DFT results

Crystal; Symmetry; Theory; Result
lanthanum osmium iodide (La6OsI10); P-1; r²SCAN+rVV10; "elastic stiffness constant C11 35.3 GPa; elastic stiffness constant C12 9.2 GPa; elastic stiffness constant C13 7.4 GPa; elastic stiffness constant C22 37.9 GPa; elastic stiffness constant C23 9.4 GPa; elastic stiffness constant C33 30.3 GPa"
BaSrGa2Ge2; P-3m1; r²SCAN; "elastic stiffness constant C11 115 GPa; elastic stiffness constant C12 21.2 GPa; elastic stiffness constant C13 22.1 GPa; elastic stiffness constant C33 78.1 GPa; elastic stiffness constant C44 37.7 GPa; elastic stiffness constant C14 -8.4 GPa"
C10H12N8S2Zn; C2/c; r²SCAN+rVV10; elastic stiffness constant C46 0.8 GPa
zirconium cobalt ruthenium boride (ZrCo2RuB); P4/mmm; r²SCAN; "elastic stiffness constant C11 397 GPa; elastic stiffness constant C12 105 GPa; elastic stiffness constant C13 98.3 GPa; elastic stiffness constant C33 458 GPa; elastic stiffness constant C44 94.5 GPa; elastic stiffness constant C66 80.8 GPa"
Ba2Co5Ge4; C2/m; r²SCAN; elastic stiffness constant C46 -4.4 GPa
Pb2VO8Se2Cl; P2_1; r²SCAN; elastic stiffness constant C46 9.3 GPa
strontium titanium molybdenum oxide (Sr3TiMo2O9); C2; r²SCAN+U; "elastic stiffness constant C44 107 GPa; elastic stiffness constant C55 113 GPa; elastic stiffness constant C66 92.9 GPa; elastic stiffness constant C15 28.1 GPa; elastic stiffness constant C25 -22.1 GPa; elastic stiffness constant C35 4.5 GPa"
Zn3As2O6; Pbam; r²SCAN; "elastic stiffness constant C11 52.8 GPa; elastic stiffness constant C12 45.9 GPa; elastic stiffness constant C13 30.1 GPa; elastic stiffness constant C22 105 GPa; elastic stiffness constant C23 65.5 GPa; elastic stiffness constant C33 104 GPa"
Mg4In5Al; P4/m; r²SCAN; "elastic stiffness constant C11 66.4 GPa; elastic stiffness constant C12 40.2 GPa; elastic stiffness constant C13 34.7 GPa; elastic stiffness constant C33 79.0 GPa; elastic stiffness constant C44 13.8 GPa; elastic stiffness constant C66 14.9 GPa"
Fe3Se4S2; Pm; r²SCAN; elastic stiffness constant C46 -16.5 GPa
V-Mn-Rh compound V2MnRh9; P4/mmm; r²SCAN; "elastic stiffness constant C11 394 GPa; elastic stiffness constant C12 185 GPa; elastic stiffness constant C13 180 GPa; elastic stiffness constant C33 389 GPa; elastic stiffness constant C44 180 GPa; elastic stiffness constant C66 198 GPa"
NH5AlBP2O9; P2_1/c; r²SCAN; elastic stiffness constant C46 21.9 GPa
MgCa2TeO6; C2/m; r²SCAN; elastic stiffness constant C46 -1.1 GPa
potassium iodide (KI2); C2/m; r²SCAN+rVV10; "elastic stiffness constant C11 32.9 GPa; elastic stiffness constant C12 3.7 GPa; elastic stiffness constant C13 5.0 GPa; elastic stiffness constant C22 17.4 GPa; elastic stiffness constant C23 9.0 GPa; elastic stiffness constant C33 14.5 GPa"
HgNaPO4; Cmcm; r²SCAN; "elastic stiffness constant C11 111 GPa; elastic stiffness constant C12 29.8 GPa; elastic stiffness constant C13 44.5 GPa; elastic stiffness constant C22 100 GPa; elastic stiffness constant C23 64.8 GPa; elastic stiffness constant C33 293 GPa"
SnZn2SiN4; Pmn2_1; r²SCAN; "elastic stiffness constant C11 332 GPa; elastic stiffness constant C12 126 GPa; elastic stiffness constant C13 93.8 GPa; elastic stiffness constant C22 304 GPa; elastic stiffness constant C23 98.2 GPa; elastic stiffness constant C33 361 GPa"